| crystal | case | theory | remark | result |
|---|---|---|---|---|
| a free-standing (010) film of 6 cation layers cut from polar orthorhombic (Pca21) ZrO2 | polar axis c, 2×1 cell, bare, doped with 1 La for Zr and 1 interstitial H per 54 Å² cell, dopants in the second cation layer | r2SCAN+rVV10 | not checked against measurements | dopant formation energy with H2O and hexagonal La2O3 as sources and monoclinic ZrO2 as sink -1.024 eV per La; doping-induced change in the vacuum level difference (dopant-side surface minus opposite surface) -0.07 eV |
| unsupported 6-cation-layer (111) slab cleaved from ferroelectric o-Hf0.5Zr0.5O2 (Pca21) | polar axis c, Hf and Zr in alternate planes, with 1 × (OH⁻ added on the positive face and H⁺ added on the negative face), doped with 2 La for Hf and 1 O vacancy per 45 Å² cell, dopants in the outermost cation layer at the polarization's positive face | LDA on r2SCAN+rVV10 geometries | not checked against measurements | dopant solution energy (source: hexagonal La2O3, sink: monoclinic HfO2) -1.204 eV per La |
| a free-standing (101) film of 6 cation layers cut from anatase (I41/amd) TiO2 | 2×1 cell, bare, doped with 1 La for Ti and 1 interstitial H per 39 Å² cell, dopants in the middle layers | r2SCAN+rVV10 | not checked against measurements | solution energy (taking up hexagonal La2O3 and H2O and giving off rutile TiO2) 1.427 eV per La; magnitude of the doping-induced change in the vacuum-level step 0.12 eV |
| c-CeO2(111) (fluorite, Fm-3m, free-standing slab, 6 cation layers) | 1×2 cell, bare, doped with 2 La for Ce and 1 O vacancy per 102 Å² cell, dopants in the outermost cation layer | one-shot HSE06 on r2SCAN+rVV10 orbitals and geometries | not checked against measurements | solution energy (taking up hexagonal La2O3 and giving off fluorite CeO2) -0.558 eV per La |